{"compound": "Co/Si(110) stack", "method": "r2SCAN with HSE06 band edges", "electron barrier height [eV]": 0.649, "hole barrier height [eV]": 0.470, "measured": "Co on Si: Schottky barrier for electrons 0.61 eV (n-type)"}
{"compound": "Ni(111) in contact with SrO-terminated SrTiO3(001)", "method": "r2SCAN+rVV10 with HSE06 band edges", "electron barrier height [eV]": 0.946}
{"compound": "R-3m PtCoO2(0001)/P4/nmm PrSF(001) interface", "method": "r2SCAN+rVV10 with HSE06 band edges", "remark": "this method failed a lab check: a barrier's change between two metals on one substrate; 4f levels left out", "electron barrier height [eV]": 0.221, "hole barrier height [eV]": 1.86}
{"compound": "Im-3m Mo(110)/Pbcn AlTaO4(010) interface", "method": "r2SCAN+rVV10 with HSE06 band edges", "remark": "this method failed a lab check: a barrier's change between two metals on one substrate", "electron barrier height [eV]": 0.501, "hole barrier height [eV]": 4.48}
{"compound": "P-31c Ti6O(0001)/P6_3/mmc WSe2(0001) interface", "method": "r2SCAN+rVV10 with HSE06 band edges", "remark": "this method failed a lab check: a barrier's change between two metals on one substrate", "electron barrier height [eV]": 0.565, "hole barrier height [eV]": 0.850}
{"compound": "Pnma FeB(110)/Pna2_1 BiInO3(010) interface", "method": "r2SCAN+rVV10 with HSE06 band edges", "remark": "this method failed a lab check: a barrier's change between two metals on one substrate", "electron barrier height [eV]": 1.03, "hole barrier height [eV]": 2.81}
{"compound": "C2/m NbAs2(10-1) on Cmcm Ca3VN3(010)", "method": "r2SCAN+rVV10 with HSE06 band edges", "remark": "this method failed a lab check: a barrier's change between two metals on one substrate", "electron barrier height [eV]": 1.41, "hole barrier height [eV]": 0.500}
{"compound": "P4/nmm TaMoN(001)/I4_1/amd Mg2NF(001) interface", "method": "r2SCAN+rVV10 with HSE06 band edges", "remark": "this method failed a lab check: a barrier's change between two metals on one substrate", "electron barrier height [eV]": 0.130, "hole barrier height [eV]": 3.54}
{"compound": "P6_3/mmc Mg(0001)/Aea2 Si2CN4(100) interface", "method": "r2SCAN+rVV10 with HSE06 band edges", "remark": "this method failed a lab check: a barrier's change between two metals on one substrate", "electron barrier height [eV]": 3.02, "hole barrier height [eV]": 2.75}
{"compound": "P-3m1 Ti2O(10-10)/F-43m BP(110) interface", "method": "r2SCAN+rVV10 with HSE06 band edges", "remark": "this method failed a lab check: a barrier's change between two metals on one substrate", "electron barrier height [eV]": 1.04, "hole barrier height [eV]": 0.909}
{"compound": "P4_2/mnm MoO2(100)/R-3m B6As(10-11) interface", "method": "r2SCAN+rVV10 with HSE06 band edges", "remark": "this method failed a lab check: a barrier's change between two metals on one substrate", "electron barrier height [eV]": 2.06, "hole barrier height [eV]": 1.33}
{"compound": "Pnma NiSi(001)/R-3 SbI3(01-12) interface", "method": "r2SCAN+rVV10 with HSE06 band edges", "remark": "this method failed a lab check: a barrier's change between two metals on one substrate", "electron barrier height [eV]": 0.953, "hole barrier height [eV]": 1.24}